First-principles data

| crystal | symmetry | system | functional | remark | result |
|---|---|---|---|---|---|
| Ca$_{3}$Hf$_{2}$ZrAs$_{6}$ | C2/m | neutral hafnium monovacancy (VHf), 36-atom cell, from the pure elements | SevenNet-0 (machine-learned potential) | - | formation enthalpy 4.0 eV |
| CaMgGa$_{2}$Al | I$\bar{4}$m2 | (100) slab, 10.6 Å film | HSE06 hybrid DFT | - | work function Φ 3.9 eV |
| VPd$_{2}$NiGe$_{2}$ | P2$_{1}$/m | (100) slab, 12.4 Å film | DFT (PBEsol) | - | γ$_{surf}$ 1.1 J/m2 |
| Ti3TaC | C2/m | - | r2SCAN meta-GGA | - | lattice parameter a 9.676 Å; b-axis length 4.248 Å; cell length c 8.164 Å |
| HfZrGe$_{2}$As$_{2}$ | P4mm | - | HSE12 | - | DOS near E$_{F}$ (about ±0.4 eV) 0.238 states/eV per atom |
| MgIn$_{2}$P$_{2}$ | P6$_{3}$/mmc | phosphorus-site arsenic (AsP), 1 in 16 | SG4 | - | DOS near E$_{F}$ (about ±0.4 eV) 0.088 states/eV per atom |
| GeSi$_{7}$ | Pmn2$_{1}$ | neutral silicon self-interstitial (Si$_\text{i}$), 32-atom cell | r2SCAN meta-GGA | - | maximum displacement of a host atom from its unrelaxed position 1.371 Å |
| La$_{2}$PdAu$_{3}$Ge$_{4}$ | P$\bar{4}$m2 | germanium-site gallium (GaGe) (site 2 of 3), 1 in 16 | r2SCAN meta-GGA | - | DOS near E$_{F}$ (about ±0.4 eV) 0.414 states/eV per atom |
| CoGaGe | P4/nmm | (100) surface, 11.8 Å film | r2SCAN meta-GGA | - | mean nearest-neighbour distance 2.384 Å; film thickness measured between the outermost atomic centers 10.35 Å; shortest interatomic distance d$_{min}$ 2.292 Å |
| TiV$_{3}$In$_{2}$ | Amm2 | - | DFT (PBEsol) | - | ΔE$_{f}$ 0.0 eV per atom |
| Hg3ZnSe2Te2 | R3m | - | MACE-MPA-0 (machine-learned potential) | - | cell volume per atom 32 Å^3/atom |
| CoNi$_{3}$Al$_{3}$ | Imm2 | - | rMS-RPBEl | - | DOS near E$_{F}$ (about ±0.2 eV) 0.622 states/eV per atom; spin polarization near the Fermi level -22.03 %; maximum local spin moment 1.469 Bohr magnetons |
| Mo3SnS6Se2 | P3m1 | Ge substituting for Sn, 1 in 4 | vdW-DF2 | doubtful: the average over energy may be far from the value at the Fermi level itself, and can even change the other way | DOS near E$_{F}$ (about ±0.4 eV) 0.095 states/eV per atom |
| tetragonal Pt$_{3}$Al | P4/mbm | aluminum-site arsenic (AsAl), 1 in 8 | DFT (PBEsol) | - | DOS near E$_{F}$ (about ±0.4 eV) 0.491 states/eV per atom |
| Ag3Al5 | P3m1 | Zn substituting for Al (site 6 of 10), 10% Zn | HSE12 | - | DOS near E$_{F}$ (about ±0.4 eV) 0.264 states/eV per atom |
| Au$_{5}$Ag$_{6}$Ga | Immm | (001) slab, 17.9 Å film | DFT (PBEsol) | - | γ$_{surf}$ 1.1 J/m2 |
| Mg3In2Ga | - | (010) film, about 14 Å thick ({110} on the underlying tetragonal axes) | HSE06 hybrid DFT | - | computed energy band gap 0.0 eV |
| W$_{4}$Ta$_{7}$Mo$_{5}$ | P$\bar{4}$3m | - | r2SCAN meta-GGA | doubtful: two programs disagree under PBEsol | RI at 589 nm 3.075; imaginary part of the refractive index at 589 nm 2.918; imaginary part of the refractive index at 193 nm 3.500 |
| Ca$_{2}$AuGa | P4/mmm | - | HISS+SOC | doubtful | mean Fermi speed 6.968 10⁵ m/s |
| Mg$_{2}$PbS$_{3}$ | P$\bar{3}$m1 | (11$\bar{2}$0) slab, 9.5 Å film | HSE06 hybrid DFT | - | mean nearest-neighbour distance 2.569 Å; film thickness measured between the outermost atomic centers 8.103 Å; shortest interatomic distance d$_{min}$ 2.458 Å |
| Pd$_{6}$Ag$_{5}$Bi | Cmmm | (010) slab, 12.5 Å film | r2SCAN meta-GGA | - | mean nearest-neighbour distance 2.758 Å; film thickness measured between the outermost atomic centers 11.11 Å; shortest interatomic distance d$_{min}$ 2.706 Å |
| BaOsBiO6 | P312 | neutral O interstitial, 27-atom cell | r2SCAN meta-GGA | - | DOS near E$_{F}$ (about ±0.4 eV) 0.329 states/eV per atom; spin polarization near the Fermi level 32.26 %; total spin magnetic moment of the cell 0.995 Bohr magnetons; maximum local spin moment 0.192 Bohr magnetons |
| Zn$_{7}$Se$_{5}$Te$_{2}$ | R3m | selenium-site phosphorus (PSe) (site 2 of 5), 1 in 15 | DFT (PBEsol) | doubtful: it relaxed to a cell whose proportions differ from the given one's by over 8% | ΔE$_{sub}$ 1.5 eV |
| ScTiTaO6 | P42nm | - | r2SCAN meta-GGA | - | ΔE$_{f}$ -3.4 eV per atom |